Computed values

## Ba2AgWO6 (I4/m)
r²SCAN results
maximum local magnetic moment: 0.41 μB
magnetization: 0.00 T
energetic preference for ferromagnetism over the lowest-lying alternative ordering: -8 meV per magnetic atom

## Fe2InO4 (P1)
r2SCAN+U results
maximum local magnetic moment: 3.81 μB
magnetization: 0.00 T
energetic preference for ferromagnetism over the lowest-lying alternative ordering: -106 meV per magnetic atom

## Mg3O5V2 (P2)
r2SCAN+U results
maximum local magnetic moment: 2.19 μB
magnetization: 0.00 T
energetic preference for ferromagnetism over the lowest-lying alternative ordering: -217 meV per magnetic atom

## CoNa4O4 (P-1)
r²SCAN results
maximum local magnetic moment: 2.95 μB
magnetization: 0.00 T
energetic preference for ferromagnetism over the lowest-lying alternative ordering: -10 meV per magnetic atom

## Li2Mn2OSe2 (I4/mmm)
r2SCAN+rVV10 results
maximum local magnetic moment: 3.94 μB
magnetization: 0.00 T
energetic preference for ferromagnetism over the lowest-lying alternative ordering: -163.9 meV per magnetic atom

## Be2MnRh (Fm-3m)
PBE results
maximum local magnetic moment: 2.88 μB
magnetization: 0.86 T
abs(P(E_F)): 24 %
energetic preference for ferromagnetism over the lowest-lying alternative ordering: 77 meV per magnetic atom

## LiCrV6O8 (C2/m)
r2SCAN+U results
maximum local magnetic moment: 2.38 μB
magnetization: 0.00 T
energetic preference for ferromagnetism over the lowest-lying alternative ordering: -346 meV per magnetic atom

## Fe2O3·2H2O (C2)
r2SCAN+U+rVV10 results
maximum local magnetic moment: 3.68 μB
magnetization: 0.00 T
energetic preference for ferromagnetism over the lowest-lying alternative ordering: -283 meV per magnetic atom

## Na3CrCl6 (P-31c)
r²SCAN results
maximum local magnetic moment: 2.72 μB
magnetization: 0.15 T
energetic preference for ferromagnetism over the lowest-lying alternative ordering: 0.0 meV per magnetic atom

## CoO3V (C2/m)
r2SCAN+U results
maximum local magnetic moment: 2.52 μB
magnetization: 0.00 T
energetic preference for ferromagnetism over the lowest-lying alternative ordering: -19 meV per magnetic atom

## F3Mn (Pm-3m)
PBE results
maximum local magnetic moment: 3.33 μB
magnetization: 0.81 T
abs(P(E_F)): 100 %
energetic preference for ferromagnetism over the lowest-lying alternative ordering: 77 meV per magnetic atom
lab value: F3Mn (monoclinic, C2/c): ordered moment 4 μB (for Mn, neutron diffraction)

## Fe2RbSe3 (Cmcm)
r2SCAN+rVV10 results
maximum local magnetic moment: 3.18 μB
magnetization: 0.00 T
energetic preference for ferromagnetism over the lowest-lying alternative ordering: -470 meV per magnetic atom